Simulation summary

Task: estimate the rev-vdW-DF2 result for the band of the symmetric Hf-O stretch of O bonded to two Hf and Mo (mixed with the antisymmetric Mo-F stretch of F bonded to Hf and Mo; Hf-O stretch of OH bonded to two Hf; one mode per cell) at the reacting site before the step O-MoF5* + H2O → O-MoF4(OH)* + HF (earlier: MoF6 binds at O-H and loses F as HF) on hydroxyl-terminated monoclinic HfO<sub>2</sub>(-111) with 2.3 terminal and 2.3 bridged OH per nm² (computational cell 1.3 nm² in area) (remark: such values missed their lab check in r2SCAN+rVV10; other bonds also changed, which the equation doesn't show; less sure, as it couples to atoms that were held).
Answer: harmonic vibrational wavenumber ν̃ 419 cm^-1

Task: estimate the r²SCAN+rVV10 result for the band of the W-O stretch of O bonded to Mo and W (mixed with the Mo-O stretch of O bonded to Mo and W; one mode per cell) at the reacting site after the step MoOCl4 → MoOCl3* + Cl* on clean W(110) (computational cell 1.1 nm² in area) (remark: such values missed their lab check in r2SCAN+rVV10; the product may have lower forms).
Answer: harmonic vibrational wavenumber ν̃ 633 cm^-1

Q: What does rev-vdW-DF2 give for the band of the wag of H bonded to Ru and Si (the higher in wavenumber of 2 such; one mode per cell) at the reacting site before the step Cl* + SiH3* → SiH3Cl (earlier: SiH3Cl dissociates at its bond to Cl) on bare Ru(0001) (1.0 nm² cell) (remark: such values missed their lab check in r2SCAN+rVV10)?
A: The harmonic vibrational wavenumber ν̃ is 427 cm^-1.

Task: estimate the r²SCAN+rVV10 result for the band of the S-H stretch of weakly hydrogen-bonded SH bonded to Ge (one mode per cell) at the reacting site after the step S-H* + MoO2Cl2 → S-MoO2Cl* + HCl on Ge(100)-(2×1) with 0.5 ML SH and 0.5 ML H (one of each on every dimer, SH all on one side of the row) (computational cell 1.3 nm² in area) (remark: the product may have lower forms).
Answer: harmonic vibrational wavenumber ν̃ 2603 cm^-1 and harmonic wavenumber after deuteration (H → D) 1869 cm^-1

Task: estimate the r²SCAN+rVV10 result for the band of the Si-O stretch of O bonded to Hf and Si (mixed with the Hf-O stretch of O bonded to Hf and Si; one mode per cell) at the reacting site after the step O-Hf(OMe)3* + H2S → O-Hf(OMe)2(SH)* + MeOH (earlier: Hf(OMe)4 monomer binds at O-H and loses OMe as MeOH) on OH-terminated α-cristobalite SiO<sub>2</sub>(101) with 4.9 single Si-OH groups per nm² (computational cell 1.6 nm² in area) (remark: such values missed their lab check in r2SCAN+rVV10; the product may have lower forms).
Answer: harmonic vibrational wavenumber ν̃ 1050 cm^-1 and harmonic wavenumber after deuteration (H → D) 1050 cm^-1

Task: estimate the rev-vdW-DF2 result for the band of the bend of SH bonded to Hf and Zn (the 2nd highest in wavenumber of 4 such; one mode per cell) at the reacting site after the step S-H* + HfCl4 → S-HfCl3* + HCl on zinc-blende ZnS(110) with 1 ML of H<sub>2</sub>S (one per surface Zn), one-third dissociated into SH and H (computational cell 1.2 nm² in area) (remark: the product may have lower forms).
Answer: harmonic vibrational wavenumber ν̃ 606 cm^-1

Q: What does r2SCAN meta-GGA give for a pair made of carbon replacing arsenic and carbon replacing arsenic in CuAu-type InGaAs<sub>2</sub> (In and Ga in alternate (001) planes (the real alloy is mostly random), charge +2, C1 symmetry, local vibrational mode: the 4th highest of 4 found about its light atoms) (remark: may lie within the host's longitudinal optical band)?
A: The ω<sub>harm</sub> is 281 cm^-1 and the harmonic wavenumber for ¹²C → ¹³C isotopic substitution at both C sites of the defect is 278 cm^-1.

Task: estimate the DFT (PBEsol) result for the band of the bend of OH bonded to three La (the highest in wavenumber of 3 such; one mode per cell) at the reacting site before the step O-H* + MoO2Cl2 → O-MoO2Cl* + HCl on hydroxylated hexagonal La2O3(0001), with 10.0 OH per nm² (1.2 nm² cell) (remark: such values missed their lab check in r2SCAN+rVV10; one of several forms of this termination).
Answer: harmonic vibrational wavenumber ν̃ 839 cm^-1